Crystal  Case  Functional  Remark  Binding energy per atom against isolated adatoms (positive if bound) [eV]  Energy to detach one atom as an isolated adatom [eV]  Energy per atom relative to the bulk metal [eV]  Binding energy per atom against free atoms (positive if bound) [eV]
Ir(111)-supported Al2 cluster  minimum-energy configuration found, non-reacted with the surface  PBEsol  the same calculation in r2SCAN+rVV10 missed its lab check  0.03  0.07  -0.93  4.74